| Formula | Symmetry | Functional | Result |
|---|---|---|---|
| AcHS | P6₃/mmc | r2SCAN meta-GGA | averaged Ac self-IFC 145 N/m; averaged H self-IFC 54 N/m; averaged S self-IFC 84 N/m |
| O₅Sb₂Sr₂ | Pnma | r2SCAN meta-GGA | averaged Sr self-IFC 111 N/m; averaged Sb self-IFC 377 N/m; averaged O self-IFC 172 N/m |
| chromium zirconium tantalum oxide CrZrTaO₆ | P4₂nm | r²SCAN+U | averaged Cr self-IFC 320 N/m; averaged Zr self-IFC 322 N/m; averaged Ta self-IFC 451 N/m; averaged O self-IFC 223 N/m |
| Y2ZnS4 | Pnma | r2SCAN meta-GGA | averaged Y self-IFC 129 N/m; averaged Zn self-IFC 105 N/m; averaged S self-IFC 115 N/m |
| hcp nickel | P6₃/mmc | r2SCAN meta-GGA | averaged Ni self-IFC 139 N/m |
| n = 3 Ruddlesden-Popper Ca₄O₁₀Ti₃ | - | r2SCAN meta-GGA | averaged Ca self-IFC 124 N/m; averaged Ti self-IFC 331 N/m; averaged O self-IFC 182 N/m |
| ScOF (scandium oxyfluoride) | P2₁/c | r2SCAN meta-GGA | averaged Sc self-IFC 282 N/m; averaged O self-IFC 221 N/m; averaged F self-IFC 95 N/m |
| Na2S4O6·2H2O | C2 | r2SCAN meta-GGA | averaged Na self-IFC 53 N/m; averaged H self-IFC 286 N/m; averaged S self-IFC 657 N/m; averaged O self-IFC 423 N/m |
| cesium gallium fluoride Cs₃Ga₂F₉ | P6₃/mmc | r2SCAN meta-GGA | averaged Cs self-IFC 37 N/m; averaged Ga self-IFC 376 N/m; averaged F self-IFC 116 N/m |
| ZnCrN2 | Pna21 | r2SCAN meta-GGA | averaged Zn self-IFC 136 N/m; averaged Cr self-IFC 354 N/m; averaged N self-IFC 232 N/m |
| ordered AlSb₀.₅P₀.₅ | P4̄m2 | r²SCAN+rVV10 | averaged Al self-IFC 152 N/m; averaged Sb self-IFC 172 N/m; averaged P self-IFC 163 N/m |
| Au₃C₆CdKN₆ | P312 | r2SCAN meta-GGA | averaged K self-IFC 37 N/m; averaged Cd self-IFC 106 N/m; averaged Au self-IFC 192 N/m; averaged C self-IFC 727 N/m; averaged N self-IFC 649 N/m |
| Ag₂ZnSnS₄ (silver zinc tin sulfide) | I4̄2m | r2SCAN meta-GGA | averaged Ag self-IFC 46 N/m; averaged Zn self-IFC 97 N/m; averaged Sn self-IFC 214 N/m; averaged S self-IFC 130 N/m |
| uranium zirconium sulfide U₂ZrS₅ | Pnma | r2SCAN meta-GGA | averaged U self-IFC 117 N/m; averaged Zr self-IFC 169 N/m; averaged S self-IFC 115 N/m |
| BeGe₂N₄Zn | I4̄ | r2SCAN meta-GGA | averaged Zn self-IFC 204 N/m; averaged Be self-IFC 174 N/m; averaged Ge self-IFC 454 N/m; averaged N self-IFC 330 N/m |
| terbium manganese iodide Tb₇MnI₁₂ | R3̄ | r²SCAN+rVV10 | averaged Tb self-IFC 107 N/m; averaged Mn self-IFC 138 N/m; averaged I self-IFC 54 N/m |
| AlFO₄Se | C2/c | r2SCAN meta-GGA | averaged Al self-IFC 315 N/m; averaged Se self-IFC 1003 N/m; averaged O self-IFC 311 N/m; averaged F self-IFC 176 N/m |
| 4H-BaRuO3 | P63/mmc | r2SCAN meta-GGA | averaged Ba self-IFC 81 N/m; averaged Ru self-IFC 416 N/m; averaged O self-IFC 159 N/m |
| Ag₂O₇P₂ | C2/c | r2SCAN meta-GGA | averaged Ag self-IFC 201 N/m; averaged P self-IFC 913 N/m; averaged O self-IFC 336 N/m |
| Rh₂S₃ (rhodium(III) sulfide) | R3̄c | r2SCAN meta-GGA | averaged Rh self-IFC 264 N/m; averaged S self-IFC 213 N/m |
| ordered CdTe₀.₂₅Se₀.₇₅ | R3m | r²SCAN+rVV10 | averaged Cd self-IFC 86 N/m; averaged Te self-IFC 119 N/m; averaged Se self-IFC 110 N/m |
| Ag3TaS4 | Pmn21 | r2SCAN meta-GGA | averaged Ag self-IFC 43 N/m; averaged Ta self-IFC 393 N/m; averaged S self-IFC 143 N/m |
| AsBaMgPSr | Cmc2₁ | r²SCAN+rVV10 | averaged Ba self-IFC 64 N/m; averaged Sr self-IFC 84 N/m; averaged Mg self-IFC 83 N/m; averaged As self-IFC 87 N/m; averaged P self-IFC 93 N/m |
| Cu2CdSiTe2S2 | Fmm2 | r2SCAN meta-GGA | averaged Cu self-IFC 56 N/m; averaged Cd self-IFC 74 N/m; averaged Si self-IFC 218 N/m; averaged Te self-IFC 143 N/m; averaged S self-IFC 133 N/m |
| AsCaP | Pm | r2SCAN meta-GGA | averaged Ca self-IFC 77 N/m; averaged As self-IFC 127 N/m; averaged P self-IFC 119 N/m |
| TeOF2 | P21 | r²SCAN+rVV10 | averaged Te self-IFC 433 N/m; averaged O self-IFC 264 N/m; averaged F self-IFC 106 N/m |
| titanium tungsten oxide TiWO₄ | P2/m | r²SCAN+U | averaged Ti self-IFC 275 N/m; averaged W self-IFC 425 N/m; averaged O self-IFC 211 N/m |
| Th-Cu compound ThCu₂ | P6/mmm | r2SCAN meta-GGA | averaged Th self-IFC 89 N/m; averaged Cu self-IFC 79 N/m |
| Y2CuZnAs2O2 | P-4m2 | r2SCAN meta-GGA | averaged Y self-IFC 190 N/m; averaged Cu self-IFC 59 N/m; averaged Zn self-IFC 88 N/m; averaged As self-IFC 113 N/m; averaged O self-IFC 188 N/m |
| potassium manganese molybdenum oxide K₄MnMo₄O₁₅ | P3̄ | r²SCAN+U | averaged K self-IFC 41 N/m; averaged Mn self-IFC 132 N/m; averaged Mo self-IFC 926 N/m; averaged O self-IFC 253 N/m |
| NiP₂S₆ | C2 | r²SCAN+rVV10 | averaged Ni self-IFC 192 N/m; averaged P self-IFC 370 N/m; averaged S self-IFC 151 N/m |
| BaO₈P₂Pd | R3̄ | r2SCAN meta-GGA | averaged Ba self-IFC 71 N/m; averaged Pd self-IFC 612 N/m; averaged P self-IFC 926 N/m; averaged O self-IFC 335 N/m |